First-principles data

Task: estimate the DFT (r2SCAN) result for the neutral Cd vacancy (site 4 of 5) in Cd$_5$PbS$_3$Te$_3$ in #8 (36-atom cell).
Answer: mean outward shift of the defect site's first shell of neighbours -0.263 Å and largest shift of a host atom 1.123 Å

Q: What does DFT (r2SCAN) give for the neutral Ga vacancy in AlGaZn$_3$N$_4$ in #9 (36-atom cell)?
A: The mean outward shift of the defect site's first shell of neighbours is 0.289 Å and the largest shift of a host atom is 0.483 Å.

Q: What does DFT (r2SCAN) give for a neutral Cu-on-Au antisite defect (11-fold site) in Cu$_2$AgAu$_4$ in #55 (28-atom cell)?
A: The mean outward shift of the defect site's first shell of neighbours is -0.058 Å and the largest shift of a host atom is 0.179 Å.

Q: What does DFT (r2SCAN) give for the neutral Co vacancy (site 1 of 3) in Co$_9$MoTi$_2$ in #160 (36-atom cell)?
A: The mean outward shift of the defect site's first shell of neighbours is -0.021 Å and the largest shift of a host atom is 0.134 Å.

Q: What does DFT (r2SCAN) give for a neutral Sn-on-Te antisite defect (site 1 of 2) in Sn$_2$La$_6$Te$_3$S in #2 (36-atom cell)?
A: The mean outward shift of the defect site's first shell of neighbours is -0.084 Å and the largest shift of a host atom is 0.112 Å.

Q: What does DFT (r2SCAN) give for a neutral P-on-Co antisite defect in Co$_2$SrGeP in #107 (25-atom cell)?
A: The mean outward shift of the defect site's first shell of neighbours is 0.069 Å and the largest shift of a host atom is 0.470 Å.

Q: What does DFT (r2SCAN) give for the neutral Tl vacancy (6-fold site) in Tl$_5$Te$_3$ in #140 (32-atom cell)?
A: The mean outward shift of the defect site's first shell of neighbours is 0.174 Å and the largest shift of a host atom is 0.346 Å.

Task: estimate the r2SCAN+D3(BJ) result for a neutral S vacancy (site 1 of 4) in InGa3S4 in R3m (32-atom cell).
Answer: mean outward shift of the defect site's first shell of neighbours -0.145 Å and largest shift of a host atom 0.145 Å

Task: estimate the DFT (r2SCAN) result for a neutral Ca-on-Bi antisite in BaCaBiBr in R-3m (32-atom cell).
Answer: mean outward shift of the defect site's first shell of neighbours 0.062 Å and largest shift of a host atom 0.642 Å

Q: What does DFT (r2SCAN) give for the neutral Ba vacancy (next to 3 Br, 1 Pd and 2 Pt) in PdPtBa$_4$Br$_2$ in #10 (32-atom cell)?
A: The mean outward shift of the defect site's first shell of neighbours is -0.263 Å and the largest shift of a host atom is 1.831 Å.

Task: estimate the DFT (r2SCAN) result for a neutral Ga-on-P antisite (site 2 of 3) in Ga2Al2NP3 in P1 (32-atom cell).
Answer: mean outward shift of the defect site's first shell of neighbours 0.067 Å and largest shift of a host atom 0.239 Å

Task: estimate the DFT (r2SCAN) result for the neutral Pt vacancy (site 3 of 3) in AlGa$_3$Pt$_4$Ca$_2$ in #115 (30-atom cell).
Answer: mean outward shift of the defect site's first shell of neighbours -0.026 Å and largest shift of a host atom 0.121 Å

Q: What does DFT (PBEsol) give for the neutral Ga vacancy in Ga$_2$Rh$_3$Mn in #164 (36-atom cell)?
A: The mean outward shift of the defect site's first shell of neighbours is -0.024 Å and the largest shift of a host atom is 0.065 Å.

Task: estimate the DFT (r2SCAN) result for a neutral Si-on-Ge antisite defect (site 5 of 7) in Ge$_7$Si$_4$C in #8 (36-atom cell).
Answer: mean outward shift of the defect site's first shell of neighbours -0.033 Å and largest shift of a host atom 0.034 Å

Task: estimate the DFT (r2SCAN) result for the neutral Zn vacancy (site 1 of 2) in Zn$_6$CdMgSe$_8$ in #115 (32-atom cell).
Answer: mean outward shift of the defect site's first shell of neighbours -0.074 Å and largest shift of a host atom 0.148 Å

Q: What does DFT (r2SCAN) give for the neutral Tl vacancy in Bi$_3$TlCs$_4$ in #25 (32-atom cell)?
A: The mean outward shift of the defect site's first shell of neighbours is 0.034 Å and the largest shift of a host atom is 0.244 Å.

Q: What does DFT (r2SCAN) give for the neutral S vacancy in CoTi$_3$S$_6$ in #148 (30-atom cell)?
A: The mean outward shift of the defect site's first shell of neighbours is 0.226 Å and the largest shift of a host atom is 0.366 Å.

Task: estimate the DFT (r2SCAN) result for the neutral Si vacancy in PtTiSi in #186 (36-atom cell).
Answer: mean outward shift of the defect site's first shell of neighbours -0.038 Å and largest shift of a host atom 0.136 Å

Q: What does DFT (r2SCAN) give for the neutral Au vacancy in Au$_2$PdHf in #59 (32-atom cell)?
A: The mean outward shift of the defect site's first shell of neighbours is -0.050 Å and the largest shift of a host atom is 0.123 Å.

Q: What does DFT (r2SCAN) give for a neutral Ge-on-Sn antisite in SnSi3C2Ge2 in Fmm2 (32-atom cell)?
A: The mean outward shift of the defect site's first shell of neighbours is -0.073 Å and the largest shift of a host atom is 0.354 Å.

Task: estimate the DFT (r2SCAN) result for a neutral Al-on-Ti antisite defect in D019 Al$_3$Ti (48-atom cell).
Answer: mean outward shift of the defect site's first shell of neighbours -0.009 Å and largest shift of a host atom 0.044 Å

Task: estimate the DFT (r2SCAN) result for a neutral Pt vacancy in BaRhPtIn2 in P4/nmm (30-atom cell).
Answer: mean outward shift of the defect site's first shell of neighbours 0.033 Å and largest shift of a host atom 0.266 Å

Task: estimate the DFT (PBEsol) result for the neutral Gd vacancy in C15 Ni$_2$Gd (24-atom cell).
Answer: mean outward shift of the defect site's first shell of neighbours -0.067 Å and largest shift of a host atom 0.570 Å

Q: What does r2SCAN+D3(BJ) give for the neutral Se vacancy (site 2 of 3) in GaInSeTe in #156 (36-atom cell)?
A: The mean outward shift of the defect site's first shell of neighbours is 0.248 Å and the largest shift of a host atom is 0.808 Å.